Simulation summary

We ran HSE06+D3 on a two-dimensional (2D) nanosheet of monoclinic PtSSe₃Zr in Cm (1-layer-thick film) (remark: doubtful) and found that its electron affinity is 4.56 eV.
When a neutral vacant F site (site 6 of 6) in a sheet of F₁₂MnTa₂ (30-atom supercell) is calculated with r²SCAN+rVV10, the electron affinity is 3.89 eV.